BaZrV2O8 (P-3m1) by r2SCAN meta-GGA → electron effective mass 1.14 m_e
C7H4F2Se (P21/m), at 1 GPa by r2SCAN+D4 → volume 12 Å3/atom
cubic ordered GaAs₀.₇₅P₀.₂₅ (P4̄3m) by r2SCAN meta-GGA → Voigt–Reuss–Hill shear modulus 50.70 GPa, VRH Young's modulus 124.9 GPa, elastic stiffness coefficient c11 125.4 GPa, elastic stiffness coefficient c12 53.76 GPa, elastic stiffness coefficient c44 64.01 GPa
tetragonal Nb-Au compound NbAu (P4/mmm) by HSE06 hybrid DFT → calculated electronic band gap 0.0 eV